First-principles data

Task: estimate the PBEsol result for the band of the C-H stretch of CH3 bonded to N (the higher in wavenumber of 2 such; 2 modes per cell) at the reacting site after the step SiMe3* → SiMe2* + Me* (earlier: SiMe3(NMe2) dissociates at its bond to NMe2) on pristine Ir(111) (supercell cross-section 1.0 nm²) (remark: such values missed their lab check in r2SCAN+rVV10; the product may have lower forms).
Answer: intensity-weighted mean harmonic frequency 2935 cm^-1

Task: estimate the PBEsol result for the band of the rock of CH3 bonded to C (mixed with the C-O stretch of O bonded to C and Hf; the 2nd highest in wavenumber of 5 such; 2 modes per cell) at the reacting site after the step O-H* + Hf(OiPr)4 → O-Hf(OiPr)3* + iPrOH on α-cristobalite SiO₂(101) surface with 4.9 single silanol groups per nm² (supercell cross-section 1.6 nm²) (remark: such values missed their lab check in r2SCAN+rVV10; another conformer than in r2SCAN+rVV10; the product may have lower forms).
Answer: intensity-weighted mean harmonic frequency 1107 cm^-1

Q: What does PBEsol at r2SCAN's lattice give for the H–Sr complex (Hᵢ–Sr_Hf) in polar orthorhombic HfO₂ in Pca2₁ (charge -1, C1 symmetry, local vibrational mode: the highest of 3, mainly a stretch of O-H) (remark: the structure may be metastable in r2SCAN)?
A: The harmonic wavenumber is 3383 cm^-1.

Q: What does r2SCAN+rVV10 give for the band of the Ga-O stretch of OH bonded to Ga (6 modes per cell) on (110) surface of GaAs with one OH group bonded to each outermost gallium and one hydrogen atom to each outermost arsenic (supercell cross-section 1.4 nm²)?
A: The intensity-weighted mean harmonic frequency is 632 cm^-1 and the harmonic wavenumber with deuterium substituted for hydrogen is 648 cm^-1.

Task: estimate the rev-vdW-DF2 result for the band of the O-H stretch of weakly hydrogen-bonded OH bonded to two Al (the higher in wavenumber of 2 such; one mode per cell) at the reacting site before the step O-SiMe3* + TiCl4 → O-TiCl3* + SiMe3Cl (earlier: SiMe3(NMe2) binds at O-H and loses NMe2 as HNMe2) on OH-terminated α-Al₂O₃(0001) with 15.3 bridging OH nm⁻² (supercell cross-section 1.4 nm²) (remark: such values missed their lab check in r2SCAN+rVV10).
Answer: harmonic wavenumber 3753 cm^-1

Task: estimate the rev-vdW-DF2 result for the band of the bend of CH bonded to two C (the 6th highest in wavenumber of 9 such; one mode per cell) at the reacting site after the step Si-H* + SiPh(OMe)3 → Si-SiPh(OMe)2* + MeOH on H-terminated Si(100)-(2×1) (one H per dimer atom) (supercell cross-section 1.2 nm²) (remark: the product may have lower forms).
Answer: harmonic wavenumber 905 cm^-1

Q: What does PBEsol give for the H–S complex (Hᵢ–S_Ge) in diamond-cubic Ge (at the measured lattice, charge +1, C3v symmetry, local vibrational mode: the 3rd highest of 3, 2-fold degenerate) (remark: the cell may be too small)?
A: The harmonic frequency calculated in the 64-atom host supercell with one k-point is 296 cm^-1.

Q: What does RPBE at r2SCAN's lattice give for Mn on Ga's site next to P on N's site in wurtzite GaN in P63mc (charge 0, C3v symmetry, local vibrational mode: the highest of 2, mainly a stretch of Mn-P, in a phonon gap) (remark: its lab check passed, but had no case like this)?
A: The harmonic wavenumber is 463 cm^-1.

Task: estimate the PBEsol result for the vacancy–N complex (V_S–N_S) in tungstenite (WS₂) in P6₃/mmc (2H polytype, at the measured lattice, charge -1, C1 symmetry, local vibrational mode: the 2nd highest of 4).
Answer: harmonic wavenumber 602 cm^-1

Task: estimate the HSE06 at r2SCAN's lattice result for Si on Y's site next to Si on Y's site in cubic Y2O3 in Ia-3 (charge +2, C1 symmetry, local vibrational mode: the 3rd highest of 8) (remark: its lab check passed, but had no case like this).
Answer: harmonic wavenumber 796 cm^-1

Q: What does r2SCAN+rVV10 give for the band of the rock of CH3 bonded to N (mixed with the N-C stretch of CH2 bonded to N and Ru; the higher in wavenumber of 2 such; one mode per cell) at the reacting site after the step NMe2* → MeN=CH2* + H* (earlier: NMe2 is adsorbed alone) on pristine Ru(0001) (supercell cross-section 1.0 nm²) (remark: such values missed their lab check in r2SCAN+rVV10; the product may have lower forms)?
A: The harmonic wavenumber is 1193 cm^-1.

Q: What does rev-vdW-DF2 give for the band of the N-C stretch of CH2 bonded to C and N (mixed with the C-C stretch of CH3 bonded to C; rock of CH3 bonded to C; the lower in wavenumber of 2 such; one mode per cell) at the reacting site before the step N-Hf(NH2)(NEtMe)2* + NH3 → N-Hf(NH2)2(NEtMe)* + HNEtMe (earlier: Hf(NEtMe)4 binds at N-H and loses NEtMe as HNEtMe, then NH3 replaces the grafted group's NEtMe with NH2, releasing HNEtMe) on β-Si3N4(0001) with 6.0 NH2 and 6.0 NH per nm² (1.5 nm² cell) (remark: such values missed their lab check in r2SCAN+rVV10)?
A: The harmonic wavenumber is 874 cm^-1.